Computed values

## Ge3N4 in I-43d
LDA results
remark: doubtful: it includes the strain energy of another functional's geometry
structural energy difference relative to the P63/m form: 40.00 meV/atom